{"formula": "Mo(CH2CHCHCH2) adsorbed on Mo(110)", "xc": "r²SCAN+rVV10//rev-vdW-DF2", "remark": "the same calculation in rev-vdW-DF2 missed its lab check", "formation energy (reference species: Mo(s), CH4(g), H2(g)) [eV]": 3.22}